Calculated properties

We ran DFT (r2SCAN) on neutral ruthenium on the nickel site (Ru(Ni)) (next to 11 Ni and 1 Ru) in RuNi8 (I4/mmm) (supercell of 27 atoms) (remark: doubtful) and found that its net spin moment of the cell is 23.27 μB.